Calculated properties

Ga-substituted SiGe (F-43m, 3.12% Ga occupancy on the Si site, 7.3×10²⁰ cm⁻³), ordered alloy, periodically repeated neutral dopants, lattice constants fixed at the undoped r2SCAN values, no SOC by HSE06 on r²SCAN geometries (remark: not checked against measurements) → band velocity renormalization v/v_undoped at the Fermi surface (corrected for Brillouin-zone folding) 1.01, Bloch spectral weight of the unfolded band at the Fermi level EF 92 %, gallium admixture in the band at the Fermi energy 4.3 %, projected weight of the undoped band on the atom to be replaced, at the Fermi surface 1.3 %